Computed values

Formula & Symmetry & Functional & Result & lab value \\
\hline
HPO3 & P212121 & r2SCAN+rVV10 & ρ_calc 2.48 g/cm^3; crystal binding energy relative to isolated atoms 4.79 eV atom⁻¹ & HPO3 (amorphous): density 2.176 g/cm³ (195 K, gas volumetry) \\
gadolinium nickel silicide Gd2NiSi2 & C2/m & PBE & ρ_calc 7.33 g/cm^3; energy relative to competing phases -6 meV per atom; crystal binding energy relative to isolated atoms 5.05 eV atom⁻¹; electronic DOS g(EF) 0.59 per eV per atom & - \\